First-principles data

| compound | space group | method | result |
|---|---|---|---|
| Li2MoTe3 | C2/m | r2SCAN | V/N 24.1 A^3/atom |
| YCu3Ge2 | P4/nmm | PET-MAD, harmonic, on a structure that the potential relaxed and DFT didn't | MLIP-predicted lowest ω_opt(Γ) (< 0 if imaginary) 10 1/cm; highest Γ-point phonon frequency without LO-TO splitting (machine-learning potential) 264 1/cm; lowest cell-doubling zone-boundary phonon frequency (MLIP, imaginary modes shown as negative) 5 1/cm; MLIP minimum phonon frequency ω_min (negative if imaginary, otherwise 0) 0 1/cm; highest phonon frequency from a machine-learned interatomic potential 280 1/cm; average phonon frequency from a machine-learning interatomic potential 155 1/cm |